Calculated properties

At the r²SCAN on r²SCAN+rVV10 geometries level, a surface O atom (bonded to H and Hf, and to Al of the adsorbate; 0.2 Å below the adsorbate-free surface's top heavy atom) beside the adsorbed product of the step O-H* + AlMe3 → O-AlMe2* + CH4 on ($\bar{1}$11) face of monoclinic-phase HfO$_2$ hydroxylated to 2.3 terminal and 2.3 bridging OH nm⁻² with 2.3 coadsorbed H$_2$O nm⁻² (adsorbed at an areal density of 0.76/nm²) (remark: the product may have lower forms) shows a Bader charge of O (ground state) of -1.42 e and a Bader charge of O (with the core hole, counting its charge) of -0.88 e.